Simulation summary

- Pt7Cu in Fm-3m: rev-vdW-DF2 formation energy from the elements -0.07 eV atom⁻¹
- Tl2In3Cl2Br3 in Cm: optB88-vdW formation energy from the elements -1.09 eV atom⁻¹
- SrZn2GeSi in I4mm: DFT-PBEsol formation energy from the elements -0.37 eV atom⁻¹
- WMoSn in I4/mmm, +0.5% biaxial strain in the (001) plane: DFT-PBEsol (remark: without LO-TO splitting) highest phonon wavenumber at q = 0 (without LO–TO splitting) 249 cm⁻¹